First-principles data

| Formula | Symmetry | Theory | Remark | Result |
|---|---|---|---|---|
| CdLi$_2$SiSe$_2$STe | Cm | r2SCAN+D3(BJ) | doubtful: it includes the strain energy of another functional's geometry | formation energy referenced to the Cm phases of Li$_2$CdSiSe$_3$Te and Li$_2$CdSiS$_3$Te -3.079 meV per atom |
| SnCaO$_3$ | R$\bar{3}$ | r2SCAN+rVV10 | - | E$_f$ -2.56 eV per atom |